According to r²SCAN on HSE06 geometries, a Cl substitutional on C complexed with the Si vacancy (ClC–VSi) in 4H-silicon carbide (4H polytype, charge +2, spin 3/2, on the hexagonal site of Si and the quasi-cubic site of C, about Cs symmetry, nucleus: C with 4 Si at 1.88 to 1.89 Å, 2.91 Å from the atom with the most spin, mean of 4 alike) (remark: a state with opposed spins is lower; the ground state is unsure; in a test radical the isotropic part was over 25% off the all-electron value) has a ¹³C Fermi contact term a of 7.15 MHz and a dipolar part of the ¹³C hyperfine interaction, (A∥ − A_iso)/2 of 1.77 MHz.